Q: What does r²SCAN+rVV10 give for BaLa2S4 [Pnma, orthorhombic] (at 300 K)?
A: The lattice thermal conductivity along the a axis is 1.5 W m-1 K-1, the b-direction phonon thermal conductivity k_ph is 3.0 W m-1 K-1 and the lattice thermal conductivity along the c axis is 1.6 W m-1 K-1.

Q: What does r²SCAN+rVV10 give for Sr3Te2S [P-3m1, trigonal] (at 300 K)?
A: The lattice thermal conductivity is 4.0 W m-1 K-1, the lattice thermal conductivity κ_l in the absence of isotopic disorder is 4.1 W m-1 K-1, the lattice thermal conductivity at a grain size of 100 nm is 2.9 W m-1 K-1, the lattice thermal diffusivity (D_lat) is 3.4 mm²/s, the volumetric heat capacity at constant volume is 1.20 MJ/(m³ K) and the specific-heat-weighted anharmonic phonon linewidth in percent of frequency is 1.3.

Task: estimate the DFT-r2SCAN result for HfZr2Pt4Sb4 [I-42m] (at 300 K).
Answer: lattice thermal conductivity 8.1 W m-1 K-1, lattice thermal conductivity κ_l in the absence of isotopic disorder 8.2 W m-1 K-1, lattice thermal conductivity at a grain size of 100 nm 4.1 W m-1 K-1, lattice thermal diffusivity (D_lat) 4.7 mm²/s, volumetric heat capacity at constant volume 1.72 MJ/(m³ K) and specific-heat-weighted anharmonic phonon linewidth in percent of frequency 0.48

Task: estimate the DFT-r2SCAN result for TiGeO4 [Cmmm, orthorhombic] (at 300 K).
Answer: lattice thermal conductivity along the a axis 13 W m-1 K-1, b-direction phonon thermal conductivity k_ph 16 W m-1 K-1 and lattice thermal conductivity along the c axis 28 W m-1 K-1

Q: What does DFT-r2SCAN give for SrGa4O7 [Pmn2_1, orthorhombic] (at 300 K)?
A: The lattice thermal conductivity is 1.2 W m-1 K-1, the lattice thermal conductivity κ_l in the absence of isotopic disorder is 1.2 W m-1 K-1, the lattice thermal conductivity at a grain size of 100 nm is 1.1 W m-1 K-1, the lattice thermal diffusivity (D_lat) is 0.53 mm²/s, the volumetric heat capacity at constant volume is 2.21 MJ/(m³ K) and the specific-heat-weighted anharmonic phonon linewidth in percent of frequency is 4.3.

Task: estimate the DFT-r2SCAN result for Mg2Si2AsP3 [C2, monoclinic] (at 600 K).
Answer: lattice thermal conductivity along the a axis 8.5 W m-1 K-1, b-direction phonon thermal conductivity k_ph 8.2 W m-1 K-1 and lattice thermal conductivity along the c axis 9.4 W m-1 K-1

Q: What does DFT-r2SCAN give for Sc4N2S3 [C2/m, monoclinic] (at 600 K)?
A: The lattice thermal conductivity is 4.3 W m-1 K-1, the lattice thermal conductivity κ_l in the absence of isotopic disorder is 4.3 W m-1 K-1, the lattice thermal conductivity at a grain size of 100 nm is 3.3 W m-1 K-1, the lattice thermal diffusivity (D_lat) is 1.9 mm²/s, the volumetric heat capacity at constant volume is 2.25 MJ/(m³ K) and the specific-heat-weighted anharmonic phonon linewidth in percent of frequency is 2.5.

Task: estimate the r²SCAN+rVV10 result for K2CuNbS4 [Fddd, orthorhombic] (at 300 K).
Answer: lattice thermal conductivity along the a axis 1.6 W m-1 K-1, b-direction phonon thermal conductivity k_ph 0.61 W m-1 K-1 and lattice thermal conductivity along the c axis 0.48 W m-1 K-1

Task: estimate the r²SCAN+U result for NiAu2GeO4 [P2/m, monoclinic] (at 600 K).
Answer: lattice thermal conductivity 8.3 W m-1 K-1, lattice thermal conductivity κ_l in the absence of isotopic disorder 8.3 W m-1 K-1, lattice thermal conductivity at a grain size of 100 nm 5.8 W m-1 K-1, lattice thermal diffusivity (D_lat) 2.5 mm²/s, volumetric heat capacity at constant volume 3.25 MJ/(m³ K) and specific-heat-weighted anharmonic phonon linewidth in percent of frequency 2.7

Task: estimate the r²SCAN+U result for AlCrF6 [R-3, rhombohedral] (at 300 K).
Answer: lattice thermal conductivity 16 W m-1 K-1, lattice thermal conductivity κ_l in the absence of isotopic disorder 16 W m-1 K-1, lattice thermal conductivity at a grain size of 100 nm 11 W m-1 K-1, lattice thermal diffusivity (D_lat) 5.5 mm²/s, volumetric heat capacity at constant volume 2.84 MJ/(m³ K) and specific-heat-weighted anharmonic phonon linewidth in percent of frequency 1.2

Q: What does DFT-r2SCAN give for Sc6TeO12 [R-3] (at 300 K)?
A: The lattice thermal conductivity along the a axis is 6.7 W m-1 K-1, the b-direction phonon thermal conductivity k_ph is 6.7 W m-1 K-1 and the lattice thermal conductivity along the c axis is 9.4 W m-1 K-1.

Task: estimate the r²SCAN+U result for Sr3FeRhO6 [R-3c, rhombohedral] (at 300 K).
Answer: lattice thermal conductivity 5.6 W m-1 K-1, lattice thermal conductivity κ_l in the absence of isotopic disorder 5.6 W m-1 K-1, lattice thermal conductivity at a grain size of 100 nm 4.3 W m-1 K-1, lattice thermal diffusivity (D_lat) 2.2 mm²/s, volumetric heat capacity at constant volume 2.57 MJ/(m³ K) and specific-heat-weighted anharmonic phonon linewidth in percent of frequency 2.1

Q: What does DFT-r2SCAN give for BaV2SiO8 [P-3, trigonal] (at 600 K)?
A: The lattice thermal conductivity is 1.8 W m-1 K-1, the lattice thermal conductivity κ_l in the absence of isotopic disorder is 1.8 W m-1 K-1, the lattice thermal conductivity at a grain size of 100 nm is 1.7 W m-1 K-1, the lattice thermal diffusivity (D_lat) is 0.68 mm²/s, the volumetric heat capacity at constant volume is 2.67 MJ/(m³ K) and the specific-heat-weighted anharmonic phonon linewidth in percent of frequency is 6.2.

Task: estimate the DFT-r2SCAN result for Ca9Sn3N2 [P-3m1, trigonal] (at 300 K) (remark: metallic, and in good metals electrons carry most of the heat; the lattice part leaves out scattering by electrons, so may be too high).
Answer: lattice thermal conductivity 3.2 W m-1 K-1, lattice thermal conductivity κ_l in the absence of isotopic disorder 3.2 W m-1 K-1, lattice thermal conductivity at a grain size of 100 nm 2.3 W m-1 K-1, lattice thermal diffusivity (D_lat) 2.1 mm²/s, volumetric heat capacity at constant volume 1.49 MJ/(m³ K) and specific-heat-weighted anharmonic phonon linewidth in percent of frequency 2.0

Q: What does DFT-r2SCAN give for Cu2SiS3 [Fdd2, orthorhombic] (at 300 K)?
A: The lattice thermal conductivity is 4.1 W m-1 K-1, the lattice thermal conductivity κ_l in the absence of isotopic disorder is 4.1 W m-1 K-1, the lattice thermal conductivity at a grain size of 100 nm is 1.8 W m-1 K-1, the lattice thermal diffusivity (D_lat) is 2.0 mm²/s, the volumetric heat capacity at constant volume is 2.07 MJ/(m³ K) and the specific-heat-weighted anharmonic phonon linewidth in percent of frequency is 3.9.
When Cu2SiS3 (phase not stated) is measured, the thermal conductivity is 2.3 W/(m K) (300 K, with excess Si).

Task: estimate the r²SCAN+rVV10 result for Ba5PtSe4 [I4/mmm] (at 300 K).
Answer: lattice thermal conductivity along the a axis 4.8 W m-1 K-1, b-direction phonon thermal conductivity k_ph 4.8 W m-1 K-1 and lattice thermal conductivity along the c axis 2.2 W m-1 K-1

Q: What does r²SCAN+rVV10 give for MgCd4Se5 [R3m, rhombohedral] (at 300 K)?
A: The lattice thermal conductivity is 4.8 W m-1 K-1, the lattice thermal conductivity κ_l in the absence of isotopic disorder is 4.9 W m-1 K-1, the lattice thermal conductivity at a grain size of 100 nm is 2.6 W m-1 K-1, the lattice thermal diffusivity (D_lat) is 3.4 mm²/s, the volumetric heat capacity at constant volume is 1.42 MJ/(m³ K) and the specific-heat-weighted anharmonic phonon linewidth in percent of frequency is 2.1.

Q: What does r²SCAN+rVV10 give for Zn2TeSe [Cm, monoclinic] (at 300 K)?
A: The lattice thermal conductivity is 11 W m-1 K-1, the lattice thermal conductivity κ_l in the absence of isotopic disorder is 11 W m-1 K-1, the lattice thermal conductivity at a grain size of 100 nm is 5.2 W m-1 K-1, the lattice thermal diffusivity (D_lat) is 6.8 mm²/s, the volumetric heat capacity at constant volume is 1.57 MJ/(m³ K) and the specific-heat-weighted anharmonic phonon linewidth in percent of frequency is 1.0.

Q: What does DFT-r2SCAN give for Zn2GaO2N [Cmc2_1, orthorhombic] (at 300 K)?
A: The lattice thermal conductivity is 37 W m-1 K-1, the lattice thermal conductivity κ_l in the absence of isotopic disorder is 39 W m-1 K-1, the lattice thermal conductivity at a grain size of 100 nm is 14 W m-1 K-1, the lattice thermal diffusivity (D_lat) is 13 mm²/s, the volumetric heat capacity at constant volume is 2.73 MJ/(m³ K) and the specific-heat-weighted anharmonic phonon linewidth in percent of frequency is 1.0.

Q: What does DFT-r2SCAN give for Ag2ScGaS4 [I-4] (at 300 K)?
A: The lattice thermal conductivity is 0.63 W m-1 K-1, the lattice thermal conductivity κ_l in the absence of isotopic disorder is 0.64 W m-1 K-1, the lattice thermal conductivity at a grain size of 100 nm is 0.55 W m-1 K-1, the lattice thermal diffusivity (D_lat) is 0.38 mm²/s, the volumetric heat capacity at constant volume is 1.65 MJ/(m³ K) and the specific-heat-weighted anharmonic phonon linewidth in percent of frequency is 5.5.

Q: What does r²SCAN+U give for ScGaCr2O6 [R3, rhombohedral] (at 600 K)?
A: The lattice thermal conductivity is 7.5 W m-1 K-1, the lattice thermal conductivity κ_l in the absence of isotopic disorder is 7.5 W m-1 K-1, the lattice thermal conductivity at a grain size of 100 nm is 5.3 W m-1 K-1, the lattice thermal diffusivity (D_lat) is 2.0 mm²/s, the volumetric heat capacity at constant volume is 3.74 MJ/(m³ K) and the specific-heat-weighted anharmonic phonon linewidth in percent of frequency is 2.6.

Q: What does DFT-r2SCAN give for Li4Be3(AsO4)3Cl [P-43n] (at 600 K)?
A: The lattice thermal conductivity is 6.1 W m-1 K-1, the lattice thermal conductivity κ_l in the absence of isotopic disorder is 6.2 W m-1 K-1, the lattice thermal conductivity at a grain size of 100 nm is 3.8 W m-1 K-1, the lattice thermal diffusivity (D_lat) is 2.0 mm²/s, the volumetric heat capacity at constant volume is 3.02 MJ/(m³ K) and the specific-heat-weighted anharmonic phonon linewidth in percent of frequency is 2.8.

Q: What does r²SCAN+U give for Co3Cr4(PO4)6 [P-1, triclinic] (at 300 K)?
A: The lattice thermal conductivity is 6.0 W m-1 K-1, the lattice thermal conductivity κ_l in the absence of isotopic disorder is 6.0 W m-1 K-1, the lattice thermal conductivity at a grain size of 100 nm is 3.9 W m-1 K-1, the lattice thermal diffusivity (D_lat) is 2.4 mm²/s, the volumetric heat capacity at constant volume is 2.48 MJ/(m³ K) and the specific-heat-weighted anharmonic phonon linewidth in percent of frequency is 1.3.

Q: What does DFT-r2SCAN give for CaLa2S4 [I-42d, tetragonal] (at 300 K)?
A: The lattice thermal conductivity is 1.7 W m-1 K-1, the lattice thermal conductivity κ_l in the absence of isotopic disorder is 1.7 W m-1 K-1, the lattice thermal conductivity at a grain size of 100 nm is 1.3 W m-1 K-1, the lattice thermal diffusivity (D_lat) is 1.0 mm²/s, the volumetric heat capacity at constant volume is 1.65 MJ/(m³ K) and the specific-heat-weighted anharmonic phonon linewidth in percent of frequency is 2.5.
In experiments on CaLa2S4 (I-43d), the thermal conductivity is 1.7 W/(m K).